Formula, System, Method, Remark, E_⊥(Cu) at t = 14.52 fs [eV], E_⊥(Cu) at t = 26.84 fs [eV], E_⊥(Cu) at t = 43.21 fs [eV], E_⊥(Cu) at t = 61.96 fs [eV], E_⊥(Cu) at t = 80.26 fs [eV], E_⊥(Cu) at t = 106.56 fs [eV]
bare Cu(100) slab, "recoil ejection of Cu from the surface, 1.01 nm² cell at 0 K, one run after an energy transfer of 5.133 eV knocks the outermost Cu outward along the normal, initially 8 Cu–Cu bonds to the surface", r²SCAN molecular dynamics, "may be off, as the trajectory didn't conserve energy well", 4.64, 3.98, 3.08, 2.27, 1.65, 1.06